Computed values

- arsenopyrite (iron arsenic sulfide): PBEsol Debye temperature from elastic constants 611.7 K
- ZrWN (P3m1): PBEsol Debye temperature from elastic constants 454.1 K
- HfTaCu2 (P-6m2): PBEsol Debye temperature from elastic constants 231.5 K
- Al2NP (R-3m): LDA Debye temperature from elastic constants 596.2 K
- GaBP2 (P-4m2): PBEsol Debye temperature from elastic constants 608.7 K
- MgGeO2 (R-3m): PBEsol Debye temperature from elastic constants 540.9 K
- Si2GeSn (P-4m2), (001) in-plane biaxial strain of -1%: PBEsol Debye temperature from elastic constants 374.9 K
- K4HI3 (Pm-3m): LDA Debye temperature from elastic constants 159.2 K
- Zn2STe (P3m1), (0001) in-plane biaxial strain of -2%: PBEsol Debye temperature from elastic constants 266.9 K
- rhombohedral germanium telluride: PBEsol Debye temperature from elastic constants 253.1 K; vs observed: Debye temperature = 205 K (trigonal, distorted NaCl, calorimetric, three-dimensional Debye fit, 50 K to room temperature)
- AlZrC2 (R-3m): PBEsol Debye temperature from elastic constants 598.5 K
- VGeSi (I4mm): PBEsol Debye temperature from elastic constants 623.2 K